First-principles data

Task: estimate the r2SCAN meta-GGA result for a Mo_Sc center in ScAl3 [No. 221] (remark: not checked against measurements).
Answer: formation energy relative to that of Mo's most stable site (extreme Al-rich limit, where a native defect costs no energy) 0.00 eV, formation energy relative to that of Mo's most stable site (extreme Sc-rich limit, where a native defect costs no energy) 1.70 eV and formation energy relative to that of Mo's most stable site (chemical potentials midway between their two extremes) 0.00 eV